DFT results

HfZn2Ge (P4/mmm), neutral Ge vacancy, 32-atom cell
functional: DFT (PBEsol)
density of states within about 0.4 eV of the Fermi level: 0.326 states/eV per atom

ZrTiSe4, sheet
functional: DFT (PBEsol)
work function: 5.34 eV

(11-20)-oriented ZnMgSe2 surface (P3m1, trigonal), 6.2 Å thick layer
functional: DFT (PBE)
surface energy: 0.37 J/m2

NbTiGe2 (Cmmm, orthorhombic)
functional: RPBE
density of states within about 0.2 eV of the Fermi level: 0.518 states/eV per atom
mean Fermi velocity: 4.219 10⁵ m/s

MoNbS4 (P-3m1, trigonal), neutral sulfur-on-molybdenum antisite, 36-atom cell, chemical potentials of the pure elements
functional: optB88-vdW
remark: doubtful: it includes the strain energy of another functional's geometry
formation energy: 6.10 eV

(101)-oriented L10 PtCo surface, 8.7 Å thick layer
functional: DFT (PBE)
net magnetic moment: 1.14 μB/atom

MoAsBr (R3m), sheet, 4 layers
functional: DFT-LDA
cleavage energy: 0.75 J/m2

Zn2Te3O8 (C2/c), (001) surface, 5.8 Å film
functional: DFT (PBEsol)
ionization energy: 5.85 eV

MgSc4CdAl2 (R-3m), Li substituting for Mg, 1 in 4
functional: optB88-vdW
density of states within about 0.4 eV of the Fermi level: 0.707 states/eV per atom

Ga6Te5Se, sheet
functional: PET-OMAD-S+D3(BJ) (machine-learned potential)
formation energy: -0.19 eV/atom

Li4SO (P4/mmm, tetragonal)
functional: MACE-MPA-0 (machine-learned potential)
remark: doubtful: the cell and its end members may not have kept one structure
energy of mixing from Li2O and Li2S in the Fm-3m structure: 134.9 meV/atom

CsCl-type CsBr
functional: HSE06@PBE
computed smallest direct gap: 5.741 eV
experimental value: band gap = 7.3 eV (CsCl type, mostly low-temperature values)

wurtzite AlP, neutral phosphorus-on-aluminum antisite, 36-atom host supercell, P-rich regime
functional: DFT (PBEsol)
formation energy: 1.63 eV

W4Se5Te3 (Pm, monoclinic), neutral vacancy on the selenium sublattice (site 4 of 5), 24-site supercell
functional: PBE+rVV10L
computed widest gap near the Fermi level: 0.458 eV
computed gap between filled and empty levels: 0.458 eV

NbHf3O8 (Pmm2, orthorhombic), neutral vacancy on the oxygen sublattice (site 4 of 6), 24-site supercell
functional: DFT (PBEsol)
largest shift of a host atom: 0.274 Å

(11-20)-oriented InBNSb surface (R3m, rhombohedral), 5.4 Å thick layer
functional: DFT (PBEsol)
density of states within about 0.2 eV of the Fermi level: 0.306 states/eV per atom